First-principles data

[r²SCAN] Mg(IO₃)(IO₄) in No. 31: mass density = 4.41 g/cc, formation energy with respect to competing phases = 163 meV/atom, cohesive energy (E_coh) = 3.13 eV/atom
[GGA-PBE] Ta₃ReRu₂ in No. 164: mass density = 15.98 g/cc, formation energy with respect to competing phases = 12 meV/atom, cohesive energy (E_coh) = 7.96 eV/atom, N(E_F) = 1.11 per eV per atom
[GGA-PBEsol] AuCdSn₃ in No. 166: mass density = 7.70 g/cc, N(E_F) = 0.28 per eV per atom
[GGA-PBE] α-potassium hydrogen fluoride: mass density = 2.26 g/cc, formation energy with respect to competing phases = 11 meV/atom, cohesive energy (E_coh) = 3.64 eV/atom [lab value: density = 2.37 g/cm³]
[r²SCAN] double perovskite La₂MgPtO₆: mass density = 7.89 g/cc, formation energy with respect to competing phases = -61 meV/atom, cohesive energy (E_coh) = 5.98 eV/atom
[GGA-PBE] ReO3 in P6/mmm: mass density = 6.59 g/cc, formation energy with respect to competing phases = 70 meV/atom, cohesive energy (E_coh) = 5.90 eV/atom, N(E_F) = 0.57 per eV per atom [lab value: ReO3 (Pm-3m): density = 7.43 g/cm³]
[r²SCAN] VTc₂Ga in No. 225: mass density = 9.53 g/cc, cohesive energy (E_coh) = 5.32 eV/atom, N(E_F) = 0.86 per eV per atom
[r²SCAN] TiFeH₂ in No. 65, no spin: mass density = 6.01 g/cc, cohesive energy (E_coh) = 3.66 eV/atom, N(E_F) = 0.61 per eV per atom [lab value: TiFeH2 (phase not stated): density = 5.47 g/cm³]
[GGA-PBE] ThICl₃ in No. 199: mass density = 3.52 g/cc, formation energy with respect to competing phases = 46 meV/atom, cohesive energy (E_coh) = 4.31 eV/atom
[r²SCAN] SrSnP₂Se₆ in No. 4: mass density = 4.53 g/cc, formation energy with respect to competing phases = 11 meV/atom, cohesive energy (E_coh) = 3.41 eV/atom
[r²SCAN+rVV10] SrNi3O6 in C2/m: mass density = 4.97 g/cc, cohesive energy (E_coh) = 4.93 eV/atom
[r²SCAN] BaCa in P4/mmm: mass density = 2.70 g/cc, cohesive energy (E_coh) = 2.02 eV/atom, N(E_F) = 1.35 per eV per atom